Computed values

Within LAK, Ga2LuY3B2 (Cm, no. 8) (remark: doubtful: it includes the strain energy of another functional's geometry) is found to have an excess enthalpy over a mechanical mixture of Cm Y3LuB4 and Cm Y3LuGa4 of 206.1 meV/atom. Within MACE-MPA-0 (machine-learned potential), GaLuY3B3 (Cm, no. 8) (remark: doubtful: the cell and its end members may not have kept one structure) is found to have an excess enthalpy over a mechanical mixture of Cm Y3LuB4 and Cm Y3LuGa4 of 204.4 meV/atom.